Calculated properties

MgF2 (bulk) (space group P42/mnm), etch reaction MgF2(s) + CH3SH(g) → MgF(SCH3)(g) + HF(g) by RPBE//r²SCAN+rVV10 (remark: only r2SCAN+rVV10 has a lab check's verdict) -> energy of the overall reaction per atom removed 3.70 eV
bulk GaF3 (space group R-3c), etch reaction GaF3(s) + 2 N2H4(g) → GaF3(N2H4)2(g) by ωB97M-V//r²SCAN+rVV10 (remark: only r2SCAN+rVV10 has a lab check's verdict) -> energy of the overall reaction per atom removed 0.02 eV
SnF4(001) surface, reaction Sn* + 4 F* + 4 H2O(g) → Sn vacancy + Sn(OH)4(g) + 4 HF(g) at a top Sn atom (originally bonded to 6 F), in-plane supercell area: 1.65 nm2 by rev-vdW-DF2//r²SCAN+rVV10 (remark: r2SCAN+rVV10 missed its lab check on which materials etch) -> energy of the overall reaction per atom removed 4.31 eV
HfF4 (100) with one HfF4 unit added, reaction Hf* + 4 F* + HNMe2(g) → HfF3(NMe2)(g) + HF(g) at the added Hf atom (originally bonded to 6 F), in-plane supercell area: 1.52 nm2 by r²SCAN+rVV10 (remark: this method missed its lab check on which materials etch) -> energy of the overall reaction per atom removed 3.22 eV
MgO (bulk) (space group Fm-3m), etch reaction MgO(s) + 2 HCl(g) + en(g) → MgCl2(en)(g) + H2O(g) (en = ethylenediamine) by HSE06-D3(BJ)//r²SCAN+rVV10 (remark: only r2SCAN+rVV10 has a lab check's verdict) -> energy of the overall reaction per atom removed -0.63 eV
ZrF4 (bulk) (space group C2/c), etch reaction ZrF4(s) + 4 H2O(g) → Zr(OH)4(g) + 4 HF(g) by rev-vdW-DF2//r²SCAN+rVV10 (remark: only r2SCAN+rVV10 has a lab check's verdict) -> energy of the overall reaction per atom removed 4.19 eV
LaCl3 (bulk) (space group P63/m), etch reaction LaCl3(s) + NH3(g) → LaCl2(NH2)(g) + HCl(g) by ωB97M-V//r²SCAN+rVV10 (remark: only r2SCAN+rVV10 has a lab check's verdict) -> energy of the overall reaction per atom removed 5.13 eV
MnCl2 (bulk) (space group R-3m), etch reaction MnCl2(s) + 2 CF3COOH(g) → Mn(CF3COO)2(g) + 2 HCl(g) by r²SCAN+rVV10 -> energy of the overall reaction per atom removed 2.61 eV
β-ZrF4(100) with one extra ZrF4 unit, reaction Zr* + 4 F* + 3 HI(g) → ZrFI3(g) + 3 HF(g) at the added Zr atom (originally bonded to 6 F), in-plane supercell area: 1.54 nm2 by rev-vdW-DF2//r²SCAN+rVV10 (remark: r2SCAN+rVV10 missed its lab check on which materials etch) -> energy of the overall reaction per atom removed 2.37 eV
bulk Co (space group P63/mmc), etch reaction Co(s) + 2 HCOOH(g) → Co(HCOO)2(g) + H2(g) by RPBE//r²SCAN+rVV10 (remark: only r2SCAN+rVV10 has a lab check's verdict; its electronic state is in doubt) -> energy of the overall reaction per atom removed 1.63 eV
SrF2(111) surface, reaction Sr* + 2 F* + 2 Zn(C2H5)2(g) → Sr vacancy + Sr(C2H5)2(g) + 2 ZnF(C2H5)(g) at a top Sr atom (originally bonded to 7 F), in-plane supercell area: 1.29 nm2 by RPBE//r²SCAN+rVV10 (remark: r2SCAN+rVV10 missed its lab check on which materials etch) -> energy of the overall reaction per atom removed 8.25 eV
fluorinated bixbyite In2O3(111), with 3.4 F per nm², reaction In* + 3 F* + 3 NH3(g) → In vacancy + In(NH2)3(g) + 3 HF(g) at a top In atom (originally bonded to 3 O and 3 F), 1.78 nm² cell by HSE06-D3(BJ)//r²SCAN+rVV10 (remark: r2SCAN+rVV10 missed its lab check on which materials etch) -> energy of the overall reaction per atom removed 7.56 eV
InF3(01-12) surface, reaction In* + 3 F* + Hdmae(g) → In vacancy + InF2(dmae)(g) + HF(g) (dmae = 2-dimethylaminoethoxide) at a top In atom (originally bonded to 6 F), in-plane supercell area: 1.17 nm2 by rev-vdW-DF2//r²SCAN+rVV10 (remark: r2SCAN+rVV10 missed its lab check on which materials etch) -> energy of the overall reaction per atom removed 3.49 eV
bulk ScF3 (space group Pm-3m), etch reaction ScF3(s) + 2 Htfac(g) → ScF(tfac)2(g) + 2 HF(g) (tfac = trifluoroacetylacetonate) by RPBE//r²SCAN+rVV10 (remark: only r2SCAN+rVV10 has a lab check's verdict) -> energy of the overall reaction per atom removed 1.83 eV
α-phase PdCl2(110), reaction Pd* + 2 Cl* + C2H6(g) → Pd vacancy + PdCl(C2H5)(g) + HCl(g) at a top Pd atom (originally bonded to 4 Cl), in-plane supercell area: 1.55 nm2 by r²SCAN+rVV10 (remark: this method missed its lab check on which materials etch) -> energy of the overall reaction per atom removed 5.21 eV
fluorinated α-Al2O3(0001) with 10.2 F/nm², reaction Al* + 3 F* + Hacnac(g) → Al vacancy + AlF2(acnac)(g) + HF(g) (acnac = 4-iminopent-2-en-2-olate) at a top Al atom (originally bonded to 3 F and 3 O), surface: rebuilt, cell area: 1.37 nm² by rev-vdW-DF2//r²SCAN+rVV10 (remark: r2SCAN+rVV10 missed its lab check on which materials etch; the surface has many rebuilt forms, and lower ones may exist) -> energy of the overall reaction per atom removed 3.14 eV
AlF3 (bulk) (space group R-3c), etch reaction AlF3(s) + 2 iPrOH(g) → AlF(OiPr)2(g) + 2 HF(g) by r²SCAN+rVV10 -> energy of the overall reaction per atom removed 4.39 eV
PbF2 (bulk) (space group Fm-3m), etch reaction PbF2(s) + HBr(g) → PbFBr(g) + HF(g) by r²SCAN+rVV10 -> energy of the overall reaction per atom removed 2.00 eV
fluorinated (110) surface of rutile SnO2 bearing 9.3 F atoms per nm², reaction Sn* + 4 F* + 2 H(Me2amd)(g) → Sn vacancy + SnF2(Me2amd)2(g) + 2 HF(g) (Me2amd = N,N'-dimethylacetamidinate) at a top Sn atom (originally bonded to 5 O and 1 F), in-plane supercell area: 1.29 nm2 by r²SCAN+rVV10 (remark: this method missed its lab check on which materials etch; sensitive to the slab's thickness) -> energy of the overall reaction per atom removed 5.20 eV
solid nickel (space group Fm-3m), etch reaction Ni(s) + 2 HCOOH(g) → Ni(HCOO)2(g) + H2(g) by RPBE//r²SCAN+rVV10 (remark: only r2SCAN+rVV10 has a lab check's verdict; another spin state is close in energy) -> energy of the overall reaction per atom removed 1.74 eV
m-HfO2(-111) fluorinated to 18.3 F per nm², reaction Hf* + 4 F* + 2 Ga(NMe2)3(g) → Hf vacancy + HfF2(NMe2)2(g) + 2 GaF(NMe2)2(g) at a top Hf atom (originally bonded to 6 F; already out on the surface, 6.3 Å from its lattice site), surface: rebuilt, cell area: 1.31 nm² by HSE06-D3(BJ)//r²SCAN+rVV10 (remark: r2SCAN+rVV10 missed its lab check on which materials etch; the surface has many rebuilt forms, and lower ones may exist; the surface is metastable, as it has a lower form) -> energy of the overall reaction per atom removed 3.23 eV
ZnF2 (bulk) (space group P42/mnm), etch reaction ZnF2(s) + THF(g) → ZnF2(THF)(g) by HSE06-D3(BJ)//r²SCAN+rVV10 (remark: only r2SCAN+rVV10 has a lab check's verdict) -> energy of the overall reaction per atom removed 1.78 eV
NiCl2 (10-14) with one NiCl2 unit added, reaction Ni* + 2 Cl* + 2 NMe3(g) → NiCl2(NMe3)2(g) at the added Ni atom (originally bonded to 4 Cl), in-plane supercell area: 1.44 nm2 by HSE06-D3(BJ)//r²SCAN+rVV10 (remark: not checked against measurements) -> energy of the overall reaction per atom removed -1.09 eV
fluorinated Y2O3(111) surface of the bixbyite phase at a F coverage of 3.1 nm⁻², reaction Y* + 3 F* + Ga(NMe2)3(g) → Y vacancy + YF2(NMe2)(g) + GaF(NMe2)2(g) at a top Y atom (originally bonded to 3 O and 3 F), in-plane supercell area: 1.94 nm2 by RPBE//r²SCAN+rVV10 (remark: r2SCAN+rVV10 missed its lab check on which materials etch) -> energy of the overall reaction per atom removed 6.58 eV
CaF2(111), reaction Ca* + 2 F* + 2 HBr(g) → Ca vacancy + CaBr2(g) + 2 HF(g) at a top Ca atom (originally bonded to 7 F), 1.52 nm² cell by RPBE//r²SCAN+rVV10 (remark: r2SCAN+rVV10 missed its lab check on which materials etch) -> energy of the overall reaction per atom removed 4.23 eV
bulk TiO2 (space group I41/amd), etch reaction TiO2(s) + 4 CH3COOH(g) → Ti(CH3COO)4(g) + 2 H2O(g) by r²SCAN+rVV10 (remark: the last uptake includes an O atom's return to its site) -> energy of the overall reaction per atom removed 0.34 eV
CoCl2 (10-14) with one CoCl2 unit added, reaction Co* + 2 Cl* + 2 HI(g) → CoI2(g) + 2 HCl(g) at the added Co atom (originally bonded to 4 Cl), in-plane supercell area: 1.49 nm2 by HSE06-D3(BJ)//r²SCAN+rVV10 (remark: r2SCAN+rVV10 missed its lab check on which materials etch) -> energy of the overall reaction per atom removed 1.00 eV
CuCl2 (bulk) (space group C2/m), etch reaction CuCl2(s) + 2 HNMe2(g) → Cu(NMe2)2(g) + 2 HCl(g) by r²SCAN+rVV10 -> energy of the overall reaction per atom removed 3.05 eV
NiF2 (bulk) (space group P42/mnm), etch reaction NiF2(s) + 2 PMe3(g) → NiF2(PMe3)2(g) by rev-vdW-DF2//r²SCAN+rVV10 (remark: only r2SCAN+rVV10 has a lab check's verdict) -> energy of the overall reaction per atom removed -0.78 eV
bulk MgCl2 (space group R-3m), etch reaction MgCl2(s) + 2 CH3SH(g) → Mg(SCH3)2(g) + 2 HCl(g) by r²SCAN+rVV10 -> energy of the overall reaction per atom removed 4.54 eV
CuBr (bulk) (space group F-43m), etch reaction CuBr(s) + TMEDA(g) → CuBr(TMEDA)(g) (TMEDA = tetramethylethylenediamine) by r²SCAN+rVV10 -> energy of the overall reaction per atom removed 0.27 eV
bare CuO(111), reaction Cu* + 2 Hacnac(g) → Cu vacancy holding 2 H + Cu(acnac)2(g) (acnac = 4-iminopent-2-en-2-olate) at a top Cu atom (originally bonded to 3 O), 1.39 nm² cell by HSE06-D3(BJ)//r²SCAN+rVV10 (remark: r2SCAN+rVV10 missed its lab check on which materials etch; another spin state is close in energy; r2SCAN+rVV10 distorts this crystal's cell) -> energy of the overall reaction per atom removed -0.74 eV